Formula; Space group; Method; Energy of mixing from Co2Pt3Ni4 and Fe2Pt3Ni4 in the C2/m structure [meV/atom]; Poisson's ratio (Hill average); Longitudinal speed of sound in a polycrystal [km/s]; Transverse speed of sound in a polycrystal [km/s]; Elastic Debye temperature [K]
FeCoPt3Ni4; Cm; PBEsol; -4.877; 0.311; 5.184; 2.716; 392.9